Within HSE06 on r²SCAN geometries, an In atom (bonded to 5 O; 3.63 Å from the defect) at interstitial H (charge -1; as H on metal; nearest metals Zn at 1.7 Å, Zn at 1.8 Å, Ga at 3.3 Å, In at 3.5 Å and In at 3.6 Å) in low-density amorphous structure of InGaZnO4 at 5.24 grams per cubic centimetre (remark: such values missed their lab check, which had only other elements; a learned potential made the glass; usually not the lowest form at this charge; includes a lasting rearrangement of the glass) is found to have a quadrupole coupling C_Q of ¹¹⁵In of -361 MHz.

Within r2SCAN meta-GGA, an In atom (bonded to 6 O; 2.54 Å from the defect) (the lower in coupling of 2 such) at interstitial H (charge +1; as a hydroxyl; nearest metals Zn at 2.2 Å, In at 2.5 Å, In at 2.5 Å, Zn at 2.7 Å and In at 2.8 Å) in a-In-Zn-O (cation ratio In:Zn = 5:1) (remark: such values missed their lab check, which had only other elements; a learned potential made the glass; the sign means little, as η is near 1) is found to have a quadrupole coupling C_Q of ¹¹⁵In of 115 MHz and a field-gradient asymmetry η of 0.92.

Within r2SCAN meta-GGA, an In atom (bonded to 5 O; 3.59 Å from the defect) at an O vacancy (charge +2; the missing O was bonded to 3 In and 1 Ga; nearest metals Ga at 1.6 Å, In at 2.1 Å, In at 2.5 Å, In at 2.8 Å and In at 3.3 Å) in amorphous In-Ga-Zn-O (In:Ga:Zn = 4:1:1) (remark: such values missed their lab check, which had only other elements; a learned potential made the glass) is found to have a quadrupole coupling C_Q of ¹¹⁵In of 208 MHz and a field-gradient asymmetry η of 0.29.

Within LAK on r²SCAN geometries, an In atom (with a share of the trapped electrons; neighbours O at 2.16, 2.16, 2.24 and 2.48 Å; nearest metal In at 2.73 Å; 2.77 Å from the defect) at interstitial H (charge -1; as a hydroxyl; nearest metals In at 2.7 Å, In at 2.8 Å, In at 2.9 Å, Ga at 2.9 Å and Ga at 2.9 Å) in amorphous In-Ga-Zn oxide (In:Ga:Zn = 2:1:1) (remark: such values missed their lab check, which had only other elements; a learned potential made the glass; metals trap two of the electrons, and in HSE06 such forms are almost never as stable as charge +1; includes a lasting rearrangement of the glass) is found to have a quadrupole coupling C_Q of ¹¹⁵In of 519 MHz and a field-gradient asymmetry η of 0.41.

Within LAK on r²SCAN geometries, an In atom (bonded to 6 O; 3.42 Å from the defect) at an O vacancy holding one H (charge +1; as H on metal; the missing O was bonded to 4 In; nearest metals In at 2.0 Å, In at 2.4 Å, In at 2.5 Å, In at 2.6 Å and In at 3.2 Å) in amorphous In-Ga oxide (In:Ga = 3:1) (remark: such values missed their lab check, which had only other elements; a learned potential made the glass) is found to have a quadrupole coupling C_Q of ¹¹⁵In of 198 MHz.

An In atom (bonded to 6 O; 3.54 Å from the defect) at an O vacancy holding two H (charge 0; as two H on metals; the missing O was bonded to 2 In, 1 Ga and 1 Zn; nearest metals Zn at 1.9 Å, In at 2.2 Å, Ga at 2.3 Å, In at 2.6 Å and Zn at 3.1 Å) in amorphous In-Ga-Zn-O (In:Ga:Zn = 2:1:2) was studied in LAK on r²SCAN geometries (remark: such values missed their lab check, which had only other elements; a learned potential made the glass; includes a lasting rearrangement of the glass), where its quadrupole coupling C_Q of ¹¹⁵In equals 111 MHz.

An In atom (bonded to 6 O; 2.46 Å from the defect) at interstitial H (charge -1; as a hydroxyl; nearest metals In at 2.4 Å, In at 2.5 Å, In at 2.6 Å, In at 2.9 Å and In at 3.1 Å) in amorphous In-Ga-Zn-O (In:Ga:Zn = 10:1:1) was studied in r2SCAN meta-GGA (remark: such values missed their lab check, which had only other elements; a learned potential made the glass; it may ionize in a larger cell; metals trap two of the electrons, and in HSE06 such forms are almost never as stable as charge +1; the sign means little, as η is near 1), where its quadrupole coupling C_Q of ¹¹⁵In equals 155 MHz and its field-gradient asymmetry η equals 0.97.

Within HSE06 on r²SCAN geometries, an In atom (bonded to 6 O; 4.00 Å from the defect) at an O vacancy holding two H (charge 0; as two H on metals; the missing O was bonded to 2 In and 2 Zn; nearest metals Zn at 1.9 Å, In at 2.2 Å, Zn at 2.5 Å, In at 2.5 Å and Zn at 3.0 Å) in amorphous In-Ga-Zn-O (In:Ga:Zn = 3:1:1) (remark: such values missed their lab check, which had only other elements; a learned potential made the glass) is found to have a quadrupole coupling C_Q of ¹¹⁵In of 152 MHz.

An In atom (bonded to 5 O; 3.83 Å from the defect) at an O vacancy (charge 0; the missing O was bonded to 3 In and 1 Zn; nearest metals Zn at 1.6 Å, In at 2.0 Å, In at 2.2 Å, In at 2.4 Å and In at 3.6 Å) in amorphous In-Ga-Zn-O (In:Ga:Zn = 5:1:3) was studied in HSE06 on r²SCAN geometries (remark: such values missed their lab check, which had only other elements; a learned potential made the glass; it may ionize in a larger cell), where its quadrupole coupling C_Q of ¹¹⁵In equals 193 MHz.

An In atom (bonded to 5 O; 3.41 Å from the defect) at interstitial H (charge -1; as H on metal; nearest metals In at 1.8 Å, Ga at 1.9 Å, Zn at 3.3 Å, In at 3.4 Å and In at 3.4 Å) in amorphous In-Ga-Zn oxide (In:Ga:Zn = 2:2:1) was studied in r2SCAN meta-GGA (remark: such values missed their lab check, which had only other elements; a learned potential made the glass; usually not the lowest form at this charge; includes a lasting rearrangement of the glass), where its quadrupole coupling C_Q of ¹¹⁵In equals -228 MHz and its field-gradient asymmetry η equals 0.44.

An In atom (bonded to 5 O at 2.05 to 2.24 Å) in amorphous In-Ga-Zn-O (In:Ga:Zn = 1:1:4) (sample 1, generated by quenching, no defect introduced) was studied in HSE06 on r²SCAN geometries (remark: such values missed their lab check, which had only other elements; a learned potential made the glass), where its quadrupole coupling C_Q of ¹¹⁵In equals 347 MHz.

Within r2SCAN meta-GGA, an In atom (with a share of the trapped electrons; neighbours O at 2.15, 2.20, 2.24, 2.25 and 2.27 Å; nearest metal In at 3.13 Å; 1.78 Å from the defect) at an O vacancy (charge 0; the missing O was bonded to 3 In; nearest metals In at 1.8 Å, In at 1.8 Å, In at 2.1 Å, Ga at 3.6 Å and Zn at 3.7 Å) in amorphous In-Ga-Zn oxide (In:Ga:Zn = 3:1:2) (remark: such values missed their lab check, which had only other elements; a learned potential made the glass) is found to have a quadrupole coupling C_Q of ¹¹⁵In of -96 MHz and a field-gradient asymmetry η of 0.83.